WCrFeAl (110) surface (F-43m), 4.1 Å film | DFT-PBEsol | work function: 4.77 eV
LaIr2O6 (P-31m), V_Ir^×, 27-atom cell | DFT (LDA) | density of states within about 0.4 eV of the Fermi level: 0.770 states/eV per atom | net spin moment of the cell: 0.003 μB | largest spin moment on one atom: 0.001 μB
FrNiBr3 (P63/mmc) | DFT-PBEsol | largest spin moment on one atom: 1.370 μB
CaIr4Zn8 (I4/mmm) | TPSS (remark: doubtful: it includes the strain energy of another functional's geometry) | formation energy: -0.28 eV per atom
In2AlPAs2 (100) surface (I-4m2), 6.2 Å film | TPSS | electron affinity: 4.62 eV
Ag2Pd3Sn (010) surface (C2/m), 4.2 Å film | DFT-PBEsol | density of states within about 0.2 eV of the Fermi level: 0.519 states/eV per atom
YPd2Al (P63/mmc), Si_Al, 1 in 8 | DFT (r2SCAN) | lattice constant a: 4.337 Å | lattice constant c: 9.149 Å | mean distance from the doped site to its 6 nearest neighbours: 2.568 Å | change in volume per atom: -0.463 %
Ca4Al6O13 (I-43m), In substituting for Ca, 1 in 8 | DFT-PBEsol | substitution energy: 4.55 eV
Sc2Bi3SbTe9 (Cm) | HSE06+D3(BJ) | calculated widest gap near the Fermi level: 1.341 eV | calculated gap between filled and empty levels: 1.341 eV
ordered Cd0.8Hg0.2S0.6Se0.4 (100) surface (Imm2), 8.4 Å film | hybrid DFT (HSE06) | surface energy: 0.31 J/m²
Zr2PdH2, (100)-oriented film, about 8 Å thick | SOGGA | work function: 3.89 eV
4Hc-tantalum(IV) selenide (P63mc), Sc_Ta (site 1 of 2), 1 in 12 | rVV10 | lattice constant a: 3.520 Å | lattice constant c: 25.75 Å | mean distance from the doped site to its 6 nearest neighbours: 2.710 Å | change in volume per atom: 1.112 %
ordered AgIn0.5Ga0.5O2 (P-3m1), Se_O (next to 1 Ag and 3 Ga), 1 in 16 | mBJ | calculated widest gap near the Fermi level: 1.458 eV | calculated gap between filled and empty levels: 1.458 eV
V2TiMoS8 (Pmm2), v_S^× (next to 2 Ti and 1 V), 24-atom cell | r2SCAN+D3(BJ) | mean outward shift of the defect site's first shell of neighbours: 0.221 Å | largest shift of a host atom: 0.559 Å
ScTa5Nb10C8 (Pm), close pair | DFT (r2SCAN) | density of states within about 0.4 eV of the Fermi level: 0.425 states/eV per atom
HMnCl3 (P-1), sheet, 2 layers | r2SCAN+rVV10 (remark: not the ground state) | electron affinity: 3.63 eV
Mg2IrAl3 (R-3m) | r2SCAN+SOC | density of states within about 0.4 eV of the Fermi level: 0.329 states/eV per atom
ScNi2Ge2 (100) surface (I4/mmm), 5.8 Å film | DFT (r2SCAN) | mean distance to the nearest neighbour: 2.387 Å | distance between the film's outermost nuclei: 4.342 Å | shortest distance between two atoms: 2.233 Å
MgTiTa2O8 (C2), Nb_Ti, 1 in 4 | DFT (r2SCAN) | substitution energy: 2.19 eV
CaNi2RuO6 (R3), V_Ni^× (site 2 of 2), 40-atom cell | DFT (r2SCAN) | density of states within about 0.4 eV of the Fermi level: 0.154 states/eV per atom | spin polarisation near the Fermi level: 60.20 % | net spin moment of the cell: 20 μB | largest spin moment on one atom: 1.663 μB
TiV2MoN4 (P3m1), Sb_Mo, 1 in 4 | DFT (r2SCAN) | substitution energy: 5.79 eV
RbCN5O2 (P1), Sr_Rb, 1 in 4 | r2SCAN50 (remark: doubtful: the cell isn't fully relaxed) | calculated widest gap near the Fermi level: 4.492 eV | calculated gap between filled and empty levels: 4.492 eV | net spin moment of the cell: 1 μB | largest spin moment on one atom: 0.307 μB
Sc2Sb (P4/nmm), (101) surface, 11.0 Å film | DFT-PBEsol | surface energy: 1.59 J/m²
PtPd3Bi8 (R-3), Bi_i^×, 24-atom cell | optPBE-vdW (remark: doubtful: the cells may differ in a second way, such as a distortion that only some of them made, so their differences needn't come from the stated change) | density of states within about 0.4 eV of the Fermi level: 0.485 states/eV per atom
Co3Ni5 (Cmmm) | mTASK | calculated band gap: 0.00 eV
Rb3K2AgSb2 (R-3m) | DFT-PBEsol (remark: doubtful) | mean electronic relative permittivity: 6.917 | long-wavelength refractive index (mean over directions): 2.630
zirconium triselenide (P21/m), Ir_Se (site 3 of 3), 1 in 24 | HSE03 | net spin moment of the cell: 1 μB | largest spin moment on one atom: 0.869 μB
strontium nitride hydride (Fd-3m) | DFT (LDA) | volume: 18.5 Å³ per atom
Nb8V2Mo, (100) film, about 8 Å thick (on the ordered crystal's own axes), with Ti for the outermost V | hybrid DFT (HSE06) | calculated band gap: 0.00 eV
K2NiF4-type SRO214 (100) surface, 3.8 Å film | hybrid DFT (HSE06) (remark: doubtful: it includes the strain energy of another functional's geometry) | surface energy: 0.84 J/m²
Li5NBr2 (Immm), Se substituting for Br, 1 in 8 | TASK | net spin moment of the cell: 1 μB | largest spin moment on one atom: 0.293 μB
ordered In0.5Al0.5P0.5As0.5 (I212121) | DFT (r2SCAN) | lattice constant a: 5.787 Å | lattice constant b: 5.793 Å | lattice constant c: 11.53 Å